B2 NiAl in Pm-3m, +1% uniaxial strain along [110] by PET-OMat-S (machine-learned potential) => strain energy per atom 0.731 meV/atom, uniaxial tensile stress (negative in compression) 1.945 GPa
W₂MoO₉ in Cmmm, no. 65, +2% biaxial strain in the (010) plane by DFT (PBEsol) => average in-plane normal stress (+ tensile, − compressive) 8.913 GPa